Calculated properties

Si₈TaW₃ [C2/m], (001) facet, 4.0-Å-thick slab
functional: DFT (r2SCAN)
DOS within ~0.2 eV of EF: 0.783 states/eV per atom

TiMo8 [C2/m], (100) surface, 18.0 Å film
functional: DFT (PBEsol)
DOS within ~0.2 eV of EF: 0.658 states/eV per atom

GeNiP₃ [Cc], (010) facet, 21.1-Å-thick slab
functional: DFT (r2SCAN)
DOS within ~0.2 eV of EF: 0.282 states/eV per atom

GeRuSi [P4/nmm], (001) facet, 10.7-Å-thick slab
functional: WC
remark: doubtful
DOS within ~0.2 eV of EF: 0.324 states/eV per atom

AuBaNiP [P4/nmm], (100) facet, 5.8-Å-thick slab
functional: DFT (r2SCAN)
DOS within ~0.2 eV of EF: 0.489 states/eV per atom

Sb₂SiZr₆ [P6̄2m]
functional: optPBE-vdW
DOS within ~0.2 eV of EF: 0.447 states/eV per atom

Cu₅Ru [C2/m], (100) facet, 3.8-Å-thick slab
functional: hybrid DFT (HSE06)
DOS within ~0.2 eV of EF: 0.380 states/eV per atom

HfO₈RuW₂ [Cmm2], (010) facet, 6.9-Å-thick slab
functional: DFT (r2SCAN)
DOS within ~0.2 eV of EF: 0.511 states/eV per atom

As₂BaCrCu [I4̄m2], (100) facet, 6.1-Å-thick slab
functional: DFT (PBEsol)
DOS within ~0.2 eV of EF: 0.423 states/eV per atom
largest local spin magnetic moment μ_spin: 2.947 Bohr magnetons

Ir₃Pt [I4/mmm], (100) facet, 7.7-Å-thick slab
functional: DFT (r2SCAN)
DOS within ~0.2 eV of EF: 1.365 states/eV per atom

B₂CaIr₂, (010) film, thickness ~9 Å, Gd replacing the outermost Ca atoms
functional: DFT (r2SCAN)
DOS within ~0.2 eV of EF: 0.322 states/eV per atom
spin polarisation near the Fermi level: 0.59 %
largest local spin magnetic moment μ_spin: 7.070 Bohr magnetons

CuSSc₂ [Cmcm]
functional: MS-B86bl
DOS within ~0.2 eV of EF: 0.502 states/eV per atom

MgPd₂ [Pnma], (001) facet, 12.2-Å-thick slab
functional: hybrid DFT (HSE06)
remark: doubtful
DOS within ~0.2 eV of EF: 0.266 states/eV per atom

Mn₃RhTe₈ [R3̄m], sheet, 1 ML
functional: DFT-LDA
DOS within ~0.2 eV of EF: 0.447 states/eV per atom
largest local spin magnetic moment μ_spin: 2.789 Bohr magnetons

Cu₂Ge₂U [I4/mmm]
functional: HSE12
DOS within ~0.2 eV of EF: 0.220 states/eV per atom
spin polarisation near the Fermi level: 34.71 %
largest local spin magnetic moment μ_spin: 2.535 Bohr magnetons
expt.: ordered moment = 1.6 μB (ThCr2Si2 type, for U)

IrPdSr₄ [C2/c], (001) facet, 6.4-Å-thick slab
functional: MS-B86bl
DOS within ~0.2 eV of EF: 0.761 states/eV per atom

Mo₂NbV₆ [C2/m], (001) facet, 8.7-Å-thick slab
functional: HISS
DOS within ~0.2 eV of EF: 0.828 states/eV per atom

AsFLaRh [P4/nmm], (101) facet, 10.9-Å-thick slab
functional: hybrid DFT (HSE06)
DOS within ~0.2 eV of EF: 0.198 states/eV per atom

Co₄Ge₆Hf [I4̄2m], (100) facet, 9.2-Å-thick slab
functional: DFT (PBEsol)
DOS within ~0.2 eV of EF: 0.692 states/eV per atom

TaRh4Al5 [P4/mmm], (110) surface, 4.2 Å film
functional: SG4
remark: doubtful
DOS within ~0.2 eV of EF: 0.515 states/eV per atom

NiZn₃Zr₂, (10-10) film, ~9 Å thick, indexed on the ordered crystal's axes, outermost Zn replaced by Ag
functional: BEEF-vdW
DOS within ~0.2 eV of EF: 0.874 states/eV per atom
spin polarisation near the Fermi level: 11.23 %
largest local spin magnetic moment μ_spin: 0.440 Bohr magnetons

LuCuIn [P-62m], (10-10) surface, 18.9 Å film
functional: hybrid DFT (HSE06)
DOS within ~0.2 eV of EF: 0.421 states/eV per atom

SrZn [Pnma], (001) facet, 15.5-Å-thick slab
functional: WC
DOS within ~0.2 eV of EF: 0.887 states/eV per atom

ordered CdS₀.₂₅Se₀.₇₅ [C2/m], (010) facet, 9.8-Å-thick slab
functional: DFT (PBEsol)
DOS within ~0.2 eV of EF: 0.256 states/eV per atom